Calculated properties

Formula	Space group	System	Functional	Result	experimental value
LiLaO2	P21/c, no. 14	-	r2SCAN	shear modulus 53 GPa; Young's modulus 136 GPa	-
Ta3GaGe4As	C2, no. 5	(1 3 -1) surface	r2SCAN	surface energy 1.43 J/m2	-
LiBiAl6V8O32	R3	-	r2SCAN+rVV10	magnetic moment 0.00 μB/atom	-
Sc7O6N2	P-1, no. 2	(-2 1 2) surface	r2SCAN	surface energy 1.25 J/m2	-
Sc7ZrV7O28(CO4)	Fmm2, no. 42	(1 0 1) surface	r2SCAN	surface energy 0.89 J/m2	-
LiPd2ScTe2	P-4m2, no. 115	-	r2SCAN+rVV10	magnetic moment 0.00 μB/atom	-
Zr2GeSeS4	R3m, no. 160	-	HSE06	formation energy -1.35 eV/atom	-
Ge2Si3	P41212	-	HSE06	theoretical band gap 1.89 eV	-
GeI2	P-3m1	-	r2SCAN+D4	shear modulus 9 GPa; Young's modulus 23 GPa	-
Ba2Bi2O5	P21/c, no. 14	-	r2SCAN+rVV10	density 7.79 g/cm³; energy above competing phases -37 meV/atom; cohesive energy 4.80 eV/atom	-
InTaO4	Cmmm, no. 65	-	LDA	shear modulus 82 GPa; Young's modulus 218 GPa	-
TmNbO4	C2/c, no. 15	-	the study of doping limits (r2SCAN, against HSE06's band edges)	n-type doping limit below the conduction-band bottom 0.49 eV; p-type doping limit above the valence-band top 1.30 eV	-
Hf7AsO16	P1, no. 1	-	r2SCAN	volume 11.6 Å³/atom	-
Sc3RhS6	C2/c	-	r2SCAN+D4	magnetic moment 0.00 μB/atom	-
GeS	P213, no. 198	-	r2SCAN+rVV10	bulk modulus 33 GPa	GeS (alpha-SnS type, Pnma): bulk modulus = 40.7 GPa
Bi2NiMn2O8	C2/m, no. 12	-	r2SCAN+U+rVV10	density 7.37 g/cm³; energy above competing phases 33 meV/atom	-
Cu(HSO4)2	P21/c, no. 14	-	r2SCAN+U	bulk modulus 33 GPa	-
CaMg4ZnN4	P63/mmc, no. 194	-	r2SCAN	magnetic moment 0.00 μB/atom	-
AgMgZnAlTe4	I-4, no. 82	-	r2SCAN	density 4.93 g/cm³; energy above competing phases 6 meV/atom; cohesive energy 2.96 eV/atom	-
ordered Cd0.8Zn0.2O	R3m, no. 160	-	r2SCAN	shear modulus 17 GPa; Young's modulus 49 GPa	-
Sn3(SO4)2(SeO4)4	P-1, no. 2	-	r2SCAN+rVV10	density-of-states mass of the electrons 0.59 mₑ; density-of-states mass of the holes 12.30 mₑ; electrons' least distance to the next band, among the states near their edge 1.41 eV; electron mass in the lightest direction 0.60 mₑ; electron mass in the heaviest direction 0.63 mₑ; distance from the electrons' edge to the other spin's 0.00 eV	-
V2CP2	P63/mmc	-	PBEsol	formation energy -0.56 eV/atom	-
WMo7Re	C2/m, no. 12	(0 0 1) surface, slab: large	r2SCAN	adsorption energy of H2O by r2SCAN -0.60 eV; adsorption energy of NH3 by r2SCAN -1.08 eV; adsorption energy of H2O less that of NH3 by r2SCAN 0.48 eV	-
Sr3Cu2F12	Ia-3d, no. 230	-	a learned potential, on a structure that the potential relaxed and DFT didn't	volume by a learned potential, on a structure that it relaxed and DFT didn't 14.75 Å³ per atom; formation energy by a learned potential, on a structure that it relaxed and DFT didn't -2.884 eV per atom; energy above rivals by a learned potential, on a structure that it relaxed and DFT didn't 31 meV per atom	-